Within rev-vdW-DF2, BC adspecies on the Si termination of C54 TiSi2(111) is found to have a shortest bond from adsorbate B to surface Si of 2.16 Å, a shortest bond from adsorbate B to surface Ti of 2.29 Å, a shortest bond from adsorbate C to surface Si of 1.89 Å, a shortest bond from adsorbate C to surface Ti of 2.28 Å and a B-C bond length within the adsorbate of 1.54 Å. Within rev-vdW-DF2, B2/TaSi2(10-12) (Si-terminated) is found to have a shortest bond from adsorbate B to surface Si of 1.86 Å, a shortest bond from adsorbate B to surface Ta of 2.33 Å and a B-B bond length within the adsorbate of 1.58 Å. Within rev-vdW-DF2, BO(ads) on Si-terminated MoSi2(112), tetragonal phase is found to have a shortest bond from adsorbate B to surface Si of 2.05 Å, a shortest bond from adsorbate B to surface Mo of 2.18 Å, a shortest bond from adsorbate O to surface Si of 1.77 Å and a B-O bond length within the adsorbate of 1.34 Å.